First-principles data

According to r2SCAN+SOC, p-type transport in B$_5$Be$_6$CsNa$_2$O$_{15}$ (C2) (remark: The holes are so heavy that they may hop rather than move in bands, which the calculation assumes) has a Seebeck coefficient at 300 K (doping 1e+18 per cm³) of 743 μV/K, a Seebeck coefficient at 300 K (doping 1e+19 per cm³) of 545 μV/K, a Seebeck coefficient at 300 K (doping 1e+20 per cm³) of 347 μV/K and a Seebeck coefficient at 300 K (doping 1e+21 per cm³) of 157 μV/K.
At the HSE06+SOC level, electrons as charge carriers in BaO$_{16}$Ta$_6$ (Amm2) shows a Seebeck coefficient at 300 K (doping 1e+18 per cm³) of -542 μV/K, a Seebeck coefficient at 300 K (doping 1e+19 per cm³) of -345 μV/K, a Seebeck coefficient at 300 K (doping 1e+20 per cm³) of -163 μV/K and a Seebeck coefficient at 300 K (doping 1e+21 per cm³) of -44 μV/K.
At the HSE06+SOC level, p-type transport in CrO$_6$Y$_2$ (C2/c) shows a Seebeck coefficient at 300 K (doping 1e+18 per cm³) of 756 μV/K, a Seebeck coefficient at 300 K (doping 1e+19 per cm³) of 557 μV/K, a Seebeck coefficient at 300 K (doping 1e+20 per cm³) of 361 μV/K and a Seebeck coefficient at 300 K (doping 1e+21 per cm³) of 175 μV/K.
According to r2SCAN+SOC, electrons as charge carriers in AlCuPt$_2$ (P4/mmm) (remark: The undoped crystal's own electrons and holes change the coefficient by 10 μV/K or more up to 10²¹ per cm³ at 300 K, up to 10²¹ at 600 K and up to 10²¹ at 900 K, and the second set's often at heavier doping and lower temperature too. Those values, of which some even have their sign reversed, hang on the overlap, and on giving electrons and holes the same relaxation time) has a Seebeck coefficient at 300 K (doping 1e+18 per cm³) of 6 μV/K, a Seebeck coefficient at 300 K (doping 1e+19 per cm³) of 6 μV/K, a Seebeck coefficient at 300 K (doping 1e+20 per cm³) of 6 μV/K and a Seebeck coefficient at 300 K (doping 1e+21 per cm³) of 5 μV/K.
According to HSE06+SOC, p-type transport in zinc monoselenide (R3m) has a Seebeck coefficient at 300 K (doping 1e+18 per cm³) of 492 μV/K, a Seebeck coefficient at 300 K (doping 1e+19 per cm³) of 300 μV/K, a Seebeck coefficient at 300 K (doping 1e+20 per cm³) of 134 μV/K and a Seebeck coefficient at 300 K (doping 1e+21 per cm³) of 34 μV/K.
At the r2SCAN+SOC level, p-type transport in Ba$_2$InTe$_5$Y (Cmc2$_1$) (remark: The undoped crystal's own electrons and holes change the coefficient by 10 μV/K or more up to 10¹⁸ per cm³ at 900 K, and the second set's often at heavier doping and lower temperature too. Those values hang on the gap, and on giving electrons and holes the same relaxation time. r2SCAN usually makes a gap too narrow. HSE06 gives these bands a gap of 1.14 eV) shows a Seebeck coefficient at 300 K (doping 1e+18 per cm³) of 441 μV/K, a Seebeck coefficient at 300 K (doping 1e+19 per cm³) of 254 μV/K, a Seebeck coefficient at 300 K (doping 1e+20 per cm³) of 114 μV/K and a Seebeck coefficient at 300 K (doping 1e+21 per cm³) of 23 μV/K.
According to HSE06+SOC, p-type transport in Al$_3$Ca$_3$O$_{14}$SbSi$_2$ (P321) (remark: The holes are so heavy that they may hop rather than move in bands, which the calculation assumes) has a Seebeck coefficient at 300 K (doping 1e+18 per cm³) of 770 μV/K, a Seebeck coefficient at 300 K (doping 1e+19 per cm³) of 571 μV/K, a Seebeck coefficient at 300 K (doping 1e+20 per cm³) of 374 μV/K and a Seebeck coefficient at 300 K (doping 1e+21 per cm³) of 180 μV/K.
According to HSE06+SOC, p-type transport in andalusite-type Al$_2$GeO$_5$ has a Seebeck coefficient at 300 K (doping 1e+18 per cm³) of 660 μV/K, a Seebeck coefficient at 300 K (doping 1e+19 per cm³) of 462 μV/K, a Seebeck coefficient at 300 K (doping 1e+20 per cm³) of 268 μV/K and a Seebeck coefficient at 300 K (doping 1e+21 per cm³) of 107 μV/K.